Calculated properties

SiO2(101) (α-cristobalite, 4.9 Cl/nm²), etch step (*O)3SiCl + HF(g) + H2O(g) → (*O)2SiClF + *OH + H2O(g) (HF breaking the Si-O back bond, with H2O as the proton's relay), 1.63 nm² cell
functional: rev-vdW-DF2//r2SCAN+rVV10
remark: not checked against measurements
co-adsorption energy of the two reactant molecules (negative if bound): -0.74 eV
ΣE(isolated products) − ΣE(isolated reactants): 0.62 eV
ΔE_rxn (separated reactants → separated products, best site found): -0.29 eV